ordered Zr0.5Ti0.5Te2 [No. 10], +2.4% (100) biaxial strain, out-of-plane dimension fixed | r2SCAN+D3(BJ) | elastic strain energy 10.06 meV per atom | direction-averaged in-plane stress σip (positive for tension) 2.280 GPa
C10H7N3 [No. 2], +1.2% (010) biaxial strain | r2SCAN+D3(BJ) | elastic strain energy 0.202 meV per atom | direction-averaged in-plane stress σip (positive for tension) 0.305 GPa
D022 NbAl3 [I4/mmm], +0.75% shear strain between [100] and [001] | SevenNet-0 (machine-learned potential) | elastic strain energy 0.070 meV per atom | shear stress 0.184 GPa
MoW5Ir4Ni2 [No. 8], -2.4% (001) biaxial strain | PET-OMAD-S (machine-learned potential) | elastic strain energy 21.02 meV per atom | direction-averaged in-plane stress σip (positive for tension) -10.40 GPa